Computed values

| Compound | Symmetry | Method | V/N [A^3/atom] |
|---|---|---|---|
| Sr3AlO | Pm-3m | vdW-DF3-opt2 | 27.0 |